- Sc9Cd3O2 [P-3m1]: DFT-r2SCAN density 4.84 g/cm³, energy above competing phases 32 meV/atom, cohesive energy 4.33 eV/atom, states at Fermi level 0.76 per eV per atom
- Fe2Co3Ge (11-20) [P-3m1]: DFT-r2SCAN surface energy 2.24 J/m²
- PdTe5 [P-3m1]: HSE06, intrinsic part, bands filled at 300 K spin Hall conductivity in HSE06 279 ħ/e S/cm, spin Hall conductivity in HSE06 with the spin along its own flow 184 ħ/e S/cm
- Sc3Ge [P42/n]: DFT-r2SCAN root-mean-square Fermi velocity 1.24 10⁵ m/s, plasma frequency along a 1.01 eV, plasma frequency along b 1.01 eV, plasma frequency along c 1.73 eV
- Sc3MoO6 [R-3]: DFT-HSE06 energy of formation -3.19 eV per atom
- Er3TlS [Pnma]: DFT-r2SCAN (remark: 4f moments left out; the magnetic order is undecided) largest atomic moment 0.08 μB, magnetisation 0.07 T, size of the spin polarisation at Fermi level 6 %
- MgGeAs2 [I-42d], bands: r2scan, direction: fastest, kelvin: 600, field: 100, length: 50: Monte Carlo on r2SCAN's valleys electron mobility along the field by Monte Carlo at 600 K 750 cm²/(V s)
- Ga3AlN4 [Pm]: DFT-r2SCAN lattice thermal conductivity along a at 300 K by the Boltzmann equation in r2SCAN 126.68 W/(m K), lattice thermal conductivity along b at 300 K by the Boltzmann equation in r2SCAN 164.84 W/(m K), lattice thermal conductivity along c at 300 K by the Boltzmann equation in r2SCAN 132.38 W/(m K), free path beyond which half of the heat is carried at 300 K by the Boltzmann equation in r2SCAN 610.5 nm, mean lattice thermal conductivity with one isotope of each element at 300 K by the Boltzmann equation in r2SCAN 152.29 W/(m K), share of the heat-carrying phonons' scattering that is by four-phonon collisions at 300 K by the Boltzmann equation in r2SCAN 3.0 %
- La6N5 [C2/m]: Meep, on r2SCAN contrast of the mask's dense lines 100 %, mask's difference in best focus between two pitches 9.7 nm
- Mg2Al2Se4S [P3m1]: an optimally tuned hybrid (PBE-based, with a spin-orbit correction) calculated excess of the least direct gap over the band gap, by the optimally tuned hybrid 0.00 eV
- Mn3Ni7Ge2 [I4/mmm]: r2SCAN, with independent particles film's extinction coefficient k at 193 nm 1.78, film's refractive index n at 193 nm 1.50, thickness for an optical density of 3 at 193 nm 61 nm
- Mn2CrSbO6 [P21/c]: r2SCAN+U (remark: without scattering by spins) lattice thermal conductivity along a at 300 K by the Boltzmann equation in r2SCAN+U 4.32 W/(m K), lattice thermal conductivity along b at 300 K by the Boltzmann equation in r2SCAN+U 4.12 W/(m K), lattice thermal conductivity along c at 300 K by the Boltzmann equation in r2SCAN+U 4.64 W/(m K), lattice thermal conductivity in its best direction at 300 K by the Boltzmann equation in r2SCAN+U 4.98 W/(m K), mean lattice thermal conductivity with one isotope of each element at 300 K by the Boltzmann equation in r2SCAN+U 4.47 W/(m K)